First-principles data

## slab of Al0.25Ga0.75N with SiO2-covered polar faces, interstitial H (charge -1; 4.5 Å into the Al0.25Ga0.75N from the interface at the N face (000-1) of Al0.25Ga0.75N; nearest its centre are H at 0.0 Å, Al at 1.7 Å and Al at 1.8 Å) in a stack
PBEsol on HSE06 geometries results
remark: atoms' shifts narrowly missed their lab check; one small model of the interface
defect-induced N 1s XPS binding energy shift in the initial-state approximation for the one atom of the highest-valued of 4 types located 2.3 Å from the center of the defect: -0.46 eV
defect-induced initial-state ΔE_B(N 1s) for one atom at a distance of 2.4 Å from the defect center: -0.70 eV
defect-induced initial-state ΔE_B(Ga 2p) for one atom at a distance of 2.6 Å from the defect center: -0.35 eV
defect-induced ΔE_B(Ga 2p) (initial state, averaged over 2 atoms 2.7 Å from the defect center): -0.34 eV
defect-induced ΔE_B(Al 2p) (initial state, averaged over 2 atoms 3.7 Å from the defect center): -0.52 eV
defect-induced initial-state ΔE_B(N 1s) for one atom at a distance of 3.7 Å from the defect center: -0.38 eV

## Si3N4 on the polar faces of GaN, N vacancy (charge +3; 5.3 Å into the amorphous Si3N4 from the interface at the N face (000-1) of GaN; nearest its centre are Si at 1.9 Å, N at 2.3 Å and N at 2.3 Å) in a stack
PBEsol on HSE06 geometries results
remark: atoms' shifts narrowly missed their lab check; one small model of the interface; includes a wider rearrangement of the stack
defect-induced initial-state ΔE_B(N 1s) for one atom at a distance of 3.1 Å from the defect center: 0.99 eV
defect-induced initial-state ΔE_B(Si 2p) for one atom at a distance of 3.1 Å from the defect center: 0.63 eV
defect-induced initial-state ΔE_B(N 1s) for one atom at a distance of 3.2 Å from the defect center: 0.25 eV
defect-induced initial-state ΔE_B(Si 2p) for one atom at a distance of 3.4 Å from the defect center: 0.51 eV
defect-induced initial-state ΔE_B(N 1s) for one atom at a distance of 3.4 Å from the defect center: 2.34 eV

## Si3N4 on the polar faces of Al0.25Ga0.75N, N dangling bond (backed by two Si) (charge -1; 3.5 Å into the amorphous Si3N4 from the interface at the N face (000-1) of Al0.25Ga0.75N; nearest its centre are N at 0.0 Å, Si at 1.6 Å and Si at 1.7 Å) in a stack
PBEsol on HSE06 geometries results
remark: atoms' shifts narrowly missed their lab check; one small model of the interface
defect-induced chemical shift of the nitrogen 1s binding energy (initial state, one atom, higher-valued of 2 environments at 2.8 Å from the defect centre): -0.47 eV
defect-induced initial-state ΔE_B(Si 2p) for one atom at a distance of 2.9 Å from the defect center: -0.54 eV
defect-induced initial-state ΔE_B(N 1s) for one atom at a distance of 3.0 Å from the defect center: -0.70 eV
defect-induced initial-state ΔE_B(Si 2p) for one atom at a distance of 3.0 Å from the defect center: -0.41 eV
defect-induced initial-state ΔE_B(N 1s) for one atom at a distance of 3.2 Å from the defect center: -0.53 eV
defect-induced initial-state ΔE_B(Si 2p) for one atom at a distance of 3.2 Å from the defect center: -0.45 eV

## MIM capacitor with TiN(001) electrodes, amorphous HfO2 and amorphous SiO2 dielectrics and 1.7 added O per nm², Cl on O's site (2.4 Å into the amorphous HfO2 from the electrode's outer plane; nearest its centre are Cl at 0.0 Å, Hf at 2.4 Å and Hf at 2.5 Å) in a stack
PBEsol on r2SCAN geometries results
remark: atoms' shifts narrowly missed their lab check; one small model of the interface; the stack has a lower, rebuilt form; includes a wider rearrangement of the stack
defect-induced initial-state ΔE_B(N 1s) for one atom at a distance of 3.3 Å from the defect center: 0.08 eV
defect-induced initial-state ΔE_B(O 1s) for one atom at a distance of 3.4 Å from the defect center: 0.01 eV
defect-induced initial-state ΔE_B(Ti 2p) for one atom at a distance of 3.5 Å from the defect center: -0.02 eV
defect-induced initial-state ΔE_B(Ti 2p) for one atom at a distance of 3.6 Å from the defect center: 0.05 eV